Computed values

YScO₂Te in P2₁/m, at 300 K by DFT (r2SCAN) → lattice thermal conductivity (a) 4.4 W/(m K), lattice thermal conductivity (b) 8.7 W/(m K), lattice thermal conductivity (c) 6.2 W/(m K)
Nb10Ge7 in P-31m by DFT (r2SCAN) → plasma energy 2.7 eV, root mean square Fermi speed 0.30 ×10⁶ m/s, states of both spins at Fermi level 0.55 per eV per atom, electron phonon coupling lambda 0.53, transport electron phonon coupling 0.53, phonon energy below which half of the transport coupling lies 17 meV
HoBi in Fm3̄m, n-type carriers by hybrid DFT (HSE06) → Seebeck coefficient at 600 K (doping 1e+18 per cm³) -10 μV/K, Seebeck coefficient at 600 K (doping 1e+19 per cm³) -10 μV/K, Seebeck coefficient at 600 K (doping 1e+20 per cm³) -11 μV/K, Seebeck coefficient at 600 K (doping 1e+21 per cm³) -17 μV/K
C₂H₆KN₄O₄P in Fdd2 by r²SCAN and r²SCAN+rVV10 → electronic permittivity 2.55, ionic permittivity 2.68, refractive index 1.60, birefringence 0.129, reflectance below the gap 0.053, electronic polarisability 14.3 Å³ per formula unit
BaSn(PO4)2 in C2/m by DFT (r2SCAN) → electron Frohlich coupling 4.01, electron polaron binding 183 meV, electron polaron mass 1.7 m_e, mean longitudinal polar phonon 43 meV
Zr₃AlC in Cmcm by DFT (r2SCAN) → rms displacement along one axis at 298 K (Zr) 0.064 Å, rms displacement along one axis at 298 K (Al) 0.081 Å, rms displacement along one axis at 298 K (C) 0.069 Å
Ca3Ge2P4 in P21/c, holes by r²SCAN with spin–orbit coupling (remark: The undoped crystal's own electrons and holes change the coefficient by 10 μV/K or more up to 10¹⁸ per cm³ at 900 K, and the second set's often at heavier doping and lower temperature too. Those values hang on the gap, and on giving electrons and holes the same relaxation time. r2SCAN usually makes a gap too narrow. HSE06 gives these bands a gap of 1.37 eV) → Seebeck coefficient at 600 K (doping 1e+18 per cm³) 534 μV/K, Seebeck coefficient at 600 K (doping 1e+19 per cm³) 337 μV/K, Seebeck coefficient at 600 K (doping 1e+20 per cm³) 154 μV/K, Seebeck coefficient at 600 K (doping 1e+21 per cm³) 68 μV/K
BaPdS₂ in Cmcm by r²SCAN+rVV10 → rms displacement at 298 K (Ba, a) 0.122 Å, rms displacement at 298 K (Ba, b) 0.093 Å, rms displacement at 298 K (Ba, c) 0.139 Å, rms displacement at 298 K (Pd, a) 0.099 Å, rms displacement at 298 K (Pd, b) 0.110 Å, rms displacement at 298 K (Pd, c) 0.092 Å